Ti2Ta3C3Br in P-3m1 was studied in r²SCAN+rVV10, where its crystallographic density D<sub>x</sub> equals 10.14 g/cm3, its energy above the lowest-energy combination of other phases equals 33 meV/atom, its cohesive energy E<sub>c</sub> equals 7.53 eV per atom and its DOS at E<sub>F</sub> equals 0.37 per eV per atom.